FeGaGe(010) slab (No. 70), d_slab = 4.3 Å; DFT-HSE06; magnetization M 0.94 μB per atom
La2Au4GaGe3 (No. 21), point defect Sn_Ge (4-fold site), 1 out of 9; optB88-vdW (remark: doubtful: it includes the strain energy of another functional's geometry); substitution energy 0.03 eV